First-principles data

HgZrAs$_{2}$O$_{8}$ (space group C2/m, No. 12) / r²SCAN shifted to the HSE06 gap / direct absorption edge (α = 1 μm⁻¹): 5.56 eV / calculated energy difference ΔE (absorption onset minus band gap): 0.85 eV / direct absorption edge (α = 10 μm⁻¹): 6.09 eV / direct absorption coefficient at 589 nm: 0.00 per μm / ideal PCE at 0.5 μm absorber thickness (direct transitions only): 0.0 %
C$_{17}$H$_{14}$O$_{3}$ (space group Cmc2$_{1}$, No. 36) / r²SCAN+rVV10 shifted to the HSE06 gap / direct absorption edge (α = 1 μm⁻¹): 3.69 eV / calculated energy difference ΔE (absorption onset minus band gap): 0.03 eV / direct absorption edge (α = 10 μm⁻¹): 3.73 eV / direct absorption coefficient at 589 nm: 0.00 per μm / ideal PCE at 0.5 μm absorber thickness (direct transitions only): 0.6 %
Tl2YGaBr6 (space group R3) / r²SCAN+rVV10 shifted to the HSE06 gap / direct absorption edge (α = 1 μm⁻¹): 3.96 eV / calculated energy difference ΔE (absorption onset minus band gap): 0.33 eV / direct absorption edge (α = 10 μm⁻¹): 4.07 eV / direct absorption coefficient at 589 nm: 0.00 per μm / ideal PCE at 0.5 μm absorber thickness (direct transitions only): 0.1 %
Ba$_{5}$B$_{3}$O$_{9}$Cl (space group C222$_{1}$, No. 20) / r²SCAN shifted to the HSE06 gap / direct absorption edge (α = 1 μm⁻¹): 6.17 eV / calculated energy difference ΔE (absorption onset minus band gap): 0.82 eV / direct absorption edge (α = 10 μm⁻¹): 7.01 eV / direct absorption coefficient at 589 nm: 0.00 per μm / ideal PCE at 0.5 μm absorber thickness (direct transitions only): 0.0 %
ordered Cs$_{1.5}$Na$_{0.5}$CuCl$_{3}$ (space group P$\bar{3}$m1, No. 164) / r²SCAN+rVV10 shifted to the HSE06 gap / direct absorption edge (α = 1 μm⁻¹): 3.85 eV / calculated energy difference ΔE (absorption onset minus band gap): 0.20 eV / direct absorption edge (α = 10 μm⁻¹): 5.60 eV / direct absorption coefficient at 589 nm: 0.00 per μm / ideal PCE at 0.5 μm absorber thickness (direct transitions only): 0.4 %
Ti$_{2}$S$_{3}$O$_{12}$ (space group P$\bar{1}$, No. 2) / r²SCAN+U shifted to the HSE06 gap / direct absorption edge (α = 1 μm⁻¹): 3.07 eV / calculated energy difference ΔE (absorption onset minus band gap): 0.18 eV / direct absorption edge (α = 10 μm⁻¹): 5.57 eV / direct absorption coefficient at 589 nm: 0.00 per μm / ideal PCE at 0.5 μm absorber thickness (direct transitions only): 3.2 %
LaPb$_{2}$RbBr$_{8}$ (space group P2/m, No. 10) / r²SCAN+rVV10 shifted to the HSE06 gap / direct absorption edge (α = 1 μm⁻¹): 4.22 eV / calculated energy difference ΔE (absorption onset minus band gap): 0.41 eV / direct absorption edge (α = 10 μm⁻¹): 4.40 eV / direct absorption coefficient at 589 nm: 0.00 per μm / ideal PCE at 0.5 μm absorber thickness (direct transitions only): 0.0 %
PuMgKCl$_{6}$ (space group P$\bar{3}$1c, No. 163) / r²SCAN+rVV10 shifted to the HSE06 gap / direct absorption edge (α = 1 μm⁻¹): 5.94 eV / calculated energy difference ΔE (absorption onset minus band gap): 2.31 eV / direct absorption edge (α = 10 μm⁻¹): 6.26 eV / direct absorption coefficient at 589 nm: 0.00 per μm / ideal PCE at 0.5 μm absorber thickness (direct transitions only): 0.1 %